Computed values

SnSi5C6 (P3m1, trigonal) was studied in HSE06@PBE, where its theoretical band-gap energy equals 1.6 eV.